{"compound": "diamond cubic Si", "space_group": "Fd-3m", "system": "Tc on Si's site, charge 0, spin 1/2, about D2d symmetry, nucleus: Si with 4 Si at 2.35 to 2.36 Å, 3.87 Å from the atom with the most spin, mean of 8 alike", "method": "r2SCAN on HSE06 geometries", "remark": "the isotropic part lacks core polarization", "isotropic HFCC of ²⁹Si [MHz]": -2.06, "²⁹Si anisotropic HFCC A_aniso (A∥ = A_iso + 2A_aniso) [MHz]": -0.84}
{"compound": "4H-SiC", "space_group": "P63mc", "system": "Cl on C's site next to interstitial H, 4H polytype, charge -1, spin 1/2, on the hexagonal site of C, about C1 symmetry, nucleus: Si with 4 C at 1.89 to 1.91 Å and 1 Si at 2.64 Å, 2.64 Å from the atom with the most spin", "method": "HSE06 hybrid DFT", "remark": "rough, as it's sensitive to the k-mesh; the isotropic part lacks core polarization", "isotropic HFCC of ²⁹Si [MHz]": -2.11, "²⁹Si anisotropic HFCC A_aniso (A∥ = A_iso + 2A_aniso) [MHz]": -1.64}
{"compound": "beta-silicon nitride", "system": "tantalum in an interstitial position (Ta_i), charge -2, spin 1/2, about C1 symmetry, nucleus: Si with 4 N at 1.73 to 1.76 Å, 3.51 Å from the atom with the most spin", "method": "HSE06 hybrid DFT", "remark": "a lower, rearranged state exists; the isotropic part lacks core polarization", "isotropic HFCC of ²⁹Si [MHz]": -9.06, "²⁹Si anisotropic HFCC A_aniso (A∥ = A_iso + 2A_aniso) [MHz]": -0.30}